Calculated properties

## rhombohedral AgCu$_{3}$OS (space group R3m)
DFT-PBE results
V/N: 17.2 Å³/atom